Simulation summary

Q: What does MACE-MPA-0 (machine-learned potential) give for ordered Sc$_{0.5}$Ga$_{0.5}$N (space group R$\bar{3}$m, No. 166) (-0.75% [0001] uniaxial strain)?
A: The energy relative to the unstrained cell is 0.662 meV/atom and the uniaxial stress, positive in tension is -2.678 GPa.